{"formula": "CrB-type VB", "sg": "Cmcm", "xc": "vdW-DF3-opt2", "softest optical mode frequency at q = 0 (negative if unstable) [cm^-1]": 282.8}
{"formula": "SrCa2LaNi", "sg": "P4/mmm", "case": "(100) in-plane biaxial strain of -1.5%", "xc": "GGA-PBEsol", "softest optical mode frequency at q = 0 (negative if unstable) [cm^-1]": 53.70}